DFT results

| Formula | Space group | Case | Functional | Remark | ΔE_sub [eV] |
|---|---|---|---|---|---|
| Sr3RhN3 | P63/m | Co substituting for Rh, 1 in 4 | PET-OMat-S (machine-learned potential) | - | -0.30 |
| Cs3ZnH5 | I4/mcm | Hg substituting for Zn, 1 in 4 | r2SCAN+D3(BJ) | - | 0.88 |
| monoclinic Ga4N3As | Pm, No. 6 | P(As) center, 1 out of 4 | GGA-PBEsol | - | -0.70 |
| In5GaAsSb5 | P3m1 | Te substituting for As, 1 in 4 | N12 | doubtful: it includes the strain energy of another functional's geometry | -0.08 |
| Nb2HfSe6 | - | Ta(Nb) center in a sheet, 1 out of 6 | HSE06 | doubtful: it includes the strain energy of another functional's geometry | -0.73 |
| tetragonal Ag2V3 | I4/mmm, No. 139 | Ti(V) center (8-fold site), 1 out of 15 | PET-OMat-S (machine-learned potential) | - | 0.28 |
| calcia | - | Si(O) center, 1 out of 16 | r²SCAN | - | 11.17 |
| tetragonal AgTi2 | I4/mmm, No. 139 | Si(Ag) center, 1 out of 9 | LDA | doubtful: it includes the strain energy of another functional's geometry | -0.60 |
| orthorhombic IrZrHf2N | Cmcm, No. 63 | Pb(Ir) center, 1 out of 6 | r²SCAN | doubtful | 2.69 |
| cubic CoMoTi2 | Fm-3m, No. 225 | substitutional vanadium on the Ti site, 1 out of 16 | HSE06 | - | 0.00 |
| orthorhombic Cu3SbSe4 | Pmn2_1, No. 31 | P(Se) center (site 1 of 3), 1 out of 16 | HSE06 | doubtful: it includes the strain energy of another functional's geometry | 1.14 |
| Sn7Ge7Si2 | P3m1 | Pb substituting for Ge (site 3 of 7), 1 in 21 | r2SCAN+rVV10 | - | 0.64 |
| monoclinic Pb7Se4Te3 | Cm, No. 8 | I(Se) center (site 2 of 4), 1 out of 12 | GGA-PBEsol | doubtful | 0.34 |
| β-zirconium monosilicide | Cmcm, No. 63 | Pb(Si) center, 1 out of 12 | HSE06 | - | 2.69 |
| rhombohedral AlZnCuBa | R3m, No. 160 | Si(Al) center, 1 out of 8 | r²SCAN | - | 0.04 |
| orthorhombic VMgO3 | Cmcm, No. 63 | Mo(V) center, 1 out of 6 | r2SCAN+rVV10 | - | 3.10 |
| trigonal W7Ti2 | P-3m1, No. 164 | Ta(W) center (next to 4 Ti and 10 W), 1 out of 28 | LDA | doubtful: it includes the strain energy of another functional's geometry | 0.19 |
| cubic Zn7Ru9Sb8 | Fm-3m, No. 225 | As(Sb) center (4-fold site), 1 out of 8 | PET-MAD-S 1.6 (machine-learned potential) | - | -0.03 |
| tetragonal Ga6ScLa | P4/mmm, No. 123 | Zn(Ga) center (next to 8 Ga, 2 La and 2 Sc), 1 out of 24 | r2SCAN+rVV10 | - | 0.26 |
| tetragonal GaZn2CuTe4 | I-42m, No. 121 | Sb(Te) center, 1 out of 16 | HSE06 | doubtful: it includes the strain energy of another functional's geometry | 1.60 |
| monoclinic gallium sesquisulfide | Cc, No. 9 | Ge(Ga) center (site 2 of 2), 1 out of 12 | r2SCAN+rVV10 | doubtful: a missing or small moment may come from starting with too little spin, or none | 2.31 |
| Rb3RhH6 | Fm-3m | Sr substituting for Rb (6-fold site), 1 in 12 | TM | - | 0.77 |
| Al2SiO5 | Pnnm | Te substituting for Si, 1 in 4 | r²SCAN | - | 8.30 |
| rhombohedral ZnMg3Ge2O8 | R-3m, No. 166 | Sb(Ge) center, 1 out of 4 | GGA-PBEsol | doubtful | 2.37 |
| orthorhombic AuPd4La2Sb3 | C222, No. 21 | Cd(Sb) center (4-fold site), 1 out of 9 | MS0 | doubtful: it includes the strain energy of another functional's geometry | 1.17 |
| tetragonal Ga3PtRu2 | P4/mmm, No. 123 | Co(Ru) center, 1 out of 8 | rev-vdW-DF2 | doubtful: it includes the strain energy of another functional's geometry | 0.12 |
| tetragonal Ni2TiZrGe4 | P4mm, No. 99 | As(Ge) center (site 1 of 3), 1 out of 16 | HSE06 | - | -0.43 |
| rhombohedral Zr6NO | R-3, No. 148 | Se(N) center, 1 out of 4 | SevenNet-0 (machine-learned potential) | - | 1.99 |
| tetragonal CuPd4 | I4/mmm, No. 139 | Ni(Cu) center, 1 out of 5 | PET-OMat-S (machine-learned potential) | - | 0.27 |
| trigonal OsSr2O6 | P-3, No. 147 | Sc(Sr) center, 1 out of 6 | MACE-MPA-0+D3(BJ) (machine-learned potential) | - | -0.80 |
| NiAs-type AlAs | P63/mmc | Bi substituting for Al, 1 in 18 | r²SCAN | - | 1.98 |
| TaWSe4 | P-6m2 | Sb substituting for W, 1 in 4 | rev-vdW-DF2 | - | 3.53 |